| Compound | Symmetry | Theory | Result |
|---|---|---|---|
| TlHfSe$_{2}$F | P2$_{1}$/m, No. 11 | r2SCAN + spin-orbit coupling | valence spin splitting 0.00 meV; valence spin splitting coefficient α 0.00 eV Å; conduction spin splitting 0.00 meV; conduction spin splitting coefficient α 0.00 eV Å |
| BaAg$_{2}$O$_{4}$ | I4$_{1}$/a, No. 88 | r2SCAN + spin-orbit coupling | valence spin splitting 0.00 meV; valence spin splitting coefficient α 0.00 eV Å; conduction spin splitting 0.00 meV; conduction spin splitting coefficient α 0.00 eV Å |
| YAsTe | Pnma, No. 62 | r2SCAN + spin-orbit coupling | valence spin splitting 0.00 meV; valence spin splitting coefficient α 0.00 eV Å; conduction spin splitting 0.00 meV; conduction spin splitting coefficient α 0.00 eV Å |
| C$_{17}$H$_{18}$O$_{2}$ | P2$_{1}$, No. 4 | r2SCAN + spin-orbit coupling | valence spin splitting 0.00 meV; conduction spin splitting 0.00 meV |
| Rb2Cd(CO3)2 | R-3m | r2SCAN + spin-orbit coupling | valence spin splitting 0.00 meV; valence spin splitting coefficient α 0.00 eV Å; conduction spin splitting 0.00 meV; conduction spin splitting coefficient α 0.00 eV Å |
| Tl$_{2}$HfSb$_{2}$O$_{6}$ | C2/m, No. 12 | r2SCAN + spin-orbit coupling | valence spin splitting 0.00 meV; valence spin splitting coefficient α 0.00 eV Å; conduction spin splitting 0.00 meV; conduction spin splitting coefficient α 0.00 eV Å |
| cubic zinc chloroborate boracite | - | r2SCAN + spin-orbit coupling | valence spin splitting 0.00 meV; conduction spin splitting 0.00 meV |
| C7H18N2 | Cmc21 | r2SCAN + spin-orbit coupling | valence spin splitting 0.00 meV; conduction spin splitting 0.00 meV |
| PbLa$_{2}$Br$_{2}$ | P-3m1, No. 164 | r2SCAN + spin-orbit coupling | valence spin splitting 0.00 meV; valence spin splitting coefficient α 0.00 eV Å; conduction spin splitting 0.00 meV; conduction spin splitting coefficient α 0.00 eV Å |
| Ag3Sc3HfS8 | C2/m | r2SCAN + spin-orbit coupling | valence spin splitting 0.00 meV; valence spin splitting coefficient α 0.00 eV Å; conduction spin splitting 0.00 meV; conduction spin splitting coefficient α 0.00 eV Å |
| BaGa$_{2}$SiSe$_{6}$ | P1, No. 1 | r2SCAN + spin-orbit coupling | valence spin splitting 4 meV; valence spin splitting coefficient α 0.11 eV Å; conduction spin splitting 0.00 meV; conduction spin splitting coefficient α 0.10 eV Å |
| barium orthothiosilicate | Ama2, No. 40 | r2SCAN + spin-orbit coupling | valence spin splitting 0.00 meV; conduction spin splitting 1 meV |